Simulation summary

Compound  Symmetry  Method  Remark  Formation energy from the elements [eV per atom]
BaYAg2  P4/mmm  PET-OMAD-S (machine-learned potential)  -  -0.24
TiRh2Si  I4/mmm  HSE06 hybrid DFT  doubtful: it includes the strain energy of another functional's geometry  -1.15
Sc5CoAg4  P4/mmm  r²SCAN+rVV10  -  -0.29
CdSbP  C2  PET-OMAD-S (machine-learned potential)  -  0.00
Cd4OSe3  Pmn21  SevenNet-l3i5+D3(BJ) (machine-learned potential)  -  -0.65
GaAlBAs3  Imm2  r²SCAN+D3(BJ)  -  -0.21
Sc4Mn4SiGe3  Pm  HSE06 hybrid DFT  not the ground state  -0.64
LN-type zinc metastannate  -  r2SCAN meta-GGA  -  -1.77
Mn2Fe2Co3Ni9  Pmm2  DFT-LDA  doubtful: it includes the strain energy of another functional's geometry  0.04
Ca6SeTe5  C2/m  r²SCAN+D3(BJ)-ATM+SOC  doubtful: it includes the strain energy of another functional's geometry  -1.99
MgHfIr2  P4/mmm  r²SCAN+SOC  doubtful: it includes the strain energy of another functional's geometry  -0.87
tantalum dihydride  Fm-3m  DFT (PBEsol)  -  -0.21
Ca4Cd2AsPSb2  Cm  PET-OMAD-S (machine-learned potential)  -  -0.88
YBiV2O8  I-4m2  r²SCAN+rVV10  -  -2.74
RaPtBr2Cl4  C2  HSE06 hybrid DFT  -  -1.27
Co2Al3Si  Fd-3m  DFT (PBEsol)  -  -0.56